DFT results

1. reaction Ni(iPr-amd)2* → Ni(iPr-amd)* + iPr-amd* on Ni/Si-terminated NiSi(010) (axes b < a < c), iPr-amd: N,N'-diisopropylacetamidinate: harmonic transition-state theory on RPBE//rev-vdW-DF2 (remark: may include a sideways shift of the top layer, which this method favours) log10 of the site-normalized backward rate constant in s⁻¹ at unit coverages, 300 °C -21.3, log10 of the reactive uptake coefficient per gas-surface collision at T = 300 °C -11.3
2. reaction Mo(CH2CHCH2)Cp(CO)2* + O* → MoCp(CO)2* + CH2CH(CH2)O* on Mo(321): harmonic transition-state theory on rev-vdW-DF2 (remark: this method missed its lab check on barriers; the path may rise further; the barrier may be far too high, as the path may not begin at the reactant's lowest pose; only an estimate, as no saddle converged) log10 of the site-normalized backward rate constant in s⁻¹ at unit coverages, 300 °C 2.4
3. the reaction Al(CH3CH(CH2)CH3)2(iPr-amd)* → Al(CH3CH(CH2)CH3)(iPr-amd)* + CH3CH(CH2)CH3* on Al/Cu-terminated θ-CuAl2(101), iPr-amd: N,N'-diisopropylacetamidinate: harmonic transition-state theory on RPBE//rev-vdW-DF2 log10 of the site-normalized backward rate constant in s⁻¹ at unit coverages, 300 °C -2.0, log10 of the reactive uptake coefficient per gas-surface collision at T = 300 °C -24.0
4. surface reaction Ti(CH3)Cl3(ads) + SiH3(ads) → Ti(CH3)Cl2(ads) + SiH3Cl(ads) on Si/Ti-terminated Ti5Si3(0001): harmonic transition-state theory on rev-vdW-DF2 (remark: this method missed its lab check on barriers; the program warned about an electronic state; no saddle was found on the path) log10 of the site-normalized backward rate constant in s⁻¹ at unit coverages, 300 °C 0.3
5. surface reaction Al(CH3)2Cl(ads) + RuCl2(CO)3(ads) → Al(CH3)2Cl2(ads) + RuCl(CO)3(ads) on Al/Ru-terminated RuAl(110): harmonic transition-state theory on optB88-vdW//rev-vdW-DF2 (remark: the same calculation in rev-vdW-DF2 missed its lab check on barriers; a bond is so stretched that an adsorbate may be little more than its pieces; only an estimate, as no saddle converged; further bonds break past the saddle) log10 of the site-normalized backward rate constant in s⁻¹ at unit coverages, 300 °C 10.1
6. the reaction Al(CH3CH(CH2)CH3)2(iPr-amd)* → Al(CH3CH(CH2)CH3)(iPr-amd)* + CH3CH(CH2)CH3* on Al-terminated NiAl(100), iPr-amd: N,N'-diisopropylacetamidinate: harmonic transition-state theory on RPBE//rev-vdW-DF2 log10 of the site-normalized backward rate constant in s⁻¹ at unit coverages, 300 °C -7.9, log10 of the reactive uptake coefficient per gas-surface collision at T = 300 °C -22.9
7. elementary step SiH2Cl2* → SiHCl2* + H* on the Si termination of tetragonal WSi2(112) at 12.9 nm⁻² O precoverage, periodic surface cell of 1.24 square nanometres: harmonic transition-state theory on RPBE//rev-vdW-DF2 (remark: the surface itself rearranges; the barrier may be too high, as the path starts above the reactants' lowest state; the layer rearranges into a higher form than its reference, and a lower one may exist; may include a further rebuilding of the surface) log10 of the site-normalized backward rate constant in s⁻¹ at unit coverages, 300 °C -6.5
8. elementary step *SiH3N(C(CH3)(NCH(CH3)2))(CH(CH3)2) → *iPr-amd + *SiH3 on CoSi2(110) (Co/Si-terminated), iPr-amd: N,N'-diisopropylacetamidinate: harmonic transition-state theory on rev-vdW-DF2 (remark: this method missed its lab check on barriers; the path may rise further; it probably has a faster way to split; only an estimate, as no saddle converged) log10 of the site-normalized backward rate constant in s⁻¹ at unit coverages, 300 °C -2.8, log10 of the reactive uptake coefficient per gas-surface collision at T = 300 °C -1.6
9. dissociation of adsorbed RhCl(CO) into adsorbed RhCl and CO on the Al/Rh-terminated RhAl(110) surface bearing 4.0 Cl atoms per nm², periodic surface cell of 1.01 square nanometres: harmonic transition-state theory on RPBE//rev-vdW-DF2 (remark: the barrier may be too high, as the path starts above the reactants' lowest state) log10 of the site-normalized backward rate constant in s⁻¹ at unit coverages, 300 °C 6.9
10. reaction Si2H6* + Cl* → SiH3SiH2* + HCl* on Si-terminated PtSi(011) (axes b < a < c) precovered with 6.3 Cl per nm², periodic surface cell of 1.58 square nanometres: harmonic transition-state theory on rev-vdW-DF2 (remark: this method missed its lab check on clean surfaces' barriers; the barrier may be too high, as the path starts above the reactants' lowest state; the surface itself rearranges; the layer rearranges into a higher form than its reference, and a lower one may exist) log10 of the site-normalized backward rate constant in s⁻¹ at unit coverages, 300 °C 0.5
11. step CH3CH2OH* → CH2CH2OH* + H* on COD-precovered Ru(0001) (1.3 COD/nm²), 1.59 nm² cell, cod: 1,5-cyclooctadiene: harmonic transition-state theory on RPBE//rev-vdW-DF2 log10 of the site-normalized backward rate constant in s⁻¹ at unit coverages, 300 °C 7.0
12. reaction PtO(Cp)* → Pt(Cp)* + O* on Pt(111): harmonic transition-state theory on rev-vdW-DF2 (remark: this method missed its lab check on barriers) log10 of the site-normalized backward rate constant in s⁻¹ at unit coverages, 300 °C 6.4
13. reaction SiHCl3* → SiHCl2* + Cl* on Ni-terminated δ-Ni2Si(100) (axes b < a < c) precovered with 5.7 CO per nm², periodic surface cell of 1.05 square nanometres: harmonic transition-state theory on optB88-vdW//rev-vdW-DF2 (remark: the same calculation in rev-vdW-DF2 missed its lab check on clean surfaces' barriers; the layer rearranges into a higher form than its reference, and a lower one may exist; the saddle has no imaginary mode on a rigid slab; the barrier may be too low, as DFT didn't follow the whole path) log10 of the site-normalized backward rate constant in s⁻¹ at unit coverages, 300 °C 2.4
14. Si3H8* → SiH3SiHSiH3* + H* on Co/Si-terminated CoSi(100) with 1.3 iPr-amd per nm², 1.56 nm² cell, iPr-amd: N,N'-diisopropylacetamidinate: harmonic transition-state theory on RPBE//rev-vdW-DF2 log10 of the site-normalized backward rate constant in s⁻¹ at unit coverages, 300 °C 12.7, log10 of the probability of reaction per impinging gas molecule at 300 °C, provided the layer does not block it 0.0
15. reaction Ir(EtCp)(chd)* + O* → Ir(chd)* + cyclo[C(CH2CH3)(O)CHCHCHCH]* on Ir(100), chd: 1,3-cyclohexadiene: harmonic transition-state theory on r²SCAN+rVV10//rev-vdW-DF2 (remark: the same calculation in rev-vdW-DF2 missed its lab check on barriers; DFT didn't follow the whole path) log10 of the site-normalized backward rate constant in s⁻¹ at unit coverages, 300 °C -21.7
16. reaction SiI* + H* → HI* + Si* on Si-terminated NiSi2(111) precovered with 15.6 Si per nm², periodic surface cell of 1.15 square nanometres: harmonic transition-state theory on optB88-vdW//rev-vdW-DF2 (remark: the same calculation in rev-vdW-DF2 missed its lab check on clean surfaces' barriers; an adsorbed state may be short-lived; the surface itself rearranges; no saddle, and the path may rise further) log10 of the site-normalized backward rate constant in s⁻¹ at unit coverages, 300 °C 6.6
17. loss of one I atom from adsorbed AlHI to the Al/Ir-terminated IrAl(110) surface, leaving AlH* and I*: harmonic transition-state theory on r²SCAN+rVV10//rev-vdW-DF2 (remark: the same calculation in rev-vdW-DF2 missed its lab check on barriers) log10 of the site-normalized backward rate constant in s⁻¹ at unit coverages, 300 °C 7.7
18. Al(C2H5)2* + ZrBr4* → Al(C2H5)2Br* + ZrBr3* on the Al-terminated D023 ZrAl3(110) surface: harmonic transition-state theory on RPBE//rev-vdW-DF2 (remark: a reactant or product has no intact minimum) log10 of the site-normalized backward rate constant in s⁻¹ at unit coverages, 300 °C 10.9
19. reaction Ru(dmbd)* → Ru(CH3C(CH)C(CH2)CH3)* + H* on Ru/Si-terminated CsCl-type RuSi(110) precovered with 14.4 Si per nm², 0.97 nm² cell, dmbd: 2,3-dimethylbutadiene: harmonic transition-state theory on optB88-vdW//rev-vdW-DF2 (remark: the same calculation in rev-vdW-DF2 missed its lab check on clean surfaces' barriers; the surface itself rearranges; an adsorbed state may be short-lived; the barrier may be too high, as the path starts above the reactants' lowest state; the layer rearranges into a higher form than its reference, and a lower one may exist; the barrier may be too low, as DFT didn't follow the whole path) log10 of the site-normalized backward rate constant in s⁻¹ at unit coverages, 300 °C -1.1
20. the reaction TaH(NH2)Cp2* → Ta(NH2)Cp2* + H* on N-terminated ε-TaN(10-11): harmonic transition-state theory on rev-vdW-DF2 (remark: this method missed its lab check on barriers) log10 of the site-normalized backward rate constant in s⁻¹ at unit coverages, 300 °C 1.6
21. the reaction Al(CH3CH(CH2)CH3)3* → Al(CH3CH(CH2)CH3)2* + CH3CH(CH2)CH3* on Al-terminated Ni2Al3(10-11): harmonic transition-state theory on RPBE//rev-vdW-DF2 log10 of the site-normalized backward rate constant in s⁻¹ at unit coverages, 300 °C 2.8, log10 of the reactive uptake coefficient per gas-surface collision at T = 300 °C -9.0
22. the reaction SiH2Cl2* → SiHCl2* + H* on Si-terminated IrSi(011) (axes b < a < c) precovered with 5.1 F per nm², 1.57 nm² cell: harmonic transition-state theory on rev-vdW-DF2 (remark: this method missed its lab check on clean surfaces' barriers) log10 of the site-normalized backward rate constant in s⁻¹ at unit coverages, 300 °C 0.7
23. dissociation of adsorbed O3 into adsorbed O2 and O on Rh(111) with 1.3 preadsorbed Cp ligands per nm², periodic surface cell of 1.57 square nanometres: harmonic transition-state theory on RPBE//rev-vdW-DF2 (remark: no saddle, as the path falls straight to the products; may be too fast, as any rise to the separated fragments isn't counted; a reactant or product has no intact minimum) log10 of the site-normalized backward rate constant in s⁻¹ at unit coverages, 300 °C -6.1
24. H loss from SiHI2* to give SiI2* and H* on the Si-terminated (110) facet of Mo3Si already carrying 4.4 Cl adatoms per nm², periodic surface cell of 1.35 square nanometres: harmonic transition-state theory on rev-vdW-DF2 (remark: this method missed its lab check on clean surfaces' barriers) log10 of the site-normalized backward rate constant in s⁻¹ at unit coverages, 300 °C 11.6
25. dissociation of adsorbed AlH(CH3)2 into adsorbed AlH(CH3) and CH3 on the Al/Co-terminated CoAl(110) surface bearing 6.6 Cl atoms per nm², periodic surface cell of 0.91 square nanometres: harmonic transition-state theory on optB88-vdW//rev-vdW-DF2 (remark: the same calculation in rev-vdW-DF2 missed its lab check on clean surfaces' barriers; a bond is so stretched that an adsorbate may be little more than its pieces; an adsorbed state may be short-lived; the barrier may be too high, as the path starts above the reactants' lowest state; further bonds break past the saddle) log10 of the site-normalized backward rate constant in s⁻¹ at unit coverages, 300 °C 7.3
26. reaction Al(CH3CH(CH2)CH3)3* → Al(CH3CH(CH2)CH3)2* + CH3CH(CH2)CH3* on Al/Cu-terminated η2-CuAl(001) (axes b < c < a): harmonic transition-state theory on RPBE//rev-vdW-DF2 log10 of the site-normalized backward rate constant in s⁻¹ at unit coverages, 300 °C 4.8, log10 of the reactive uptake coefficient per gas-surface collision at T = 300 °C -11.4
27. SiCl3OC(CH3)(CHC(CH3)(O))(ads) → acac(ads) + SiCl3(ads) on ScSi(010) with Sc/Si termination (axes c < a < b), acac: acetylacetonate: harmonic transition-state theory on RPBE//rev-vdW-DF2 (remark: the path may rise further; it probably has a faster way to split; only an estimate, as no saddle converged) log10 of the site-normalized backward rate constant in s⁻¹ at unit coverages, 300 °C -5.7, log10 of the reactive uptake coefficient per gas-surface collision at T = 300 °C 0.0
28. reaction CO2* → CO* + O* on Si-terminated tetragonal MoSi2(112) precovered with 9.7 CO per nm², periodic surface cell of 1.24 square nanometres: harmonic transition-state theory on RPBE//rev-vdW-DF2 (remark: the surface itself rearranges; the layer rearranges into a lower form than its reference; an adsorbed state may be short-lived; the layer has a lower arrangement that the search missed; the layer rearranges into a higher form than its reference, and a lower one may exist; may include a further rebuilding of the surface; the products may have a lower form, or attract; may be too fast, as any rise to the separated fragments isn't counted) log10 of the site-normalized backward rate constant in s⁻¹ at unit coverages, 300 °C 11.9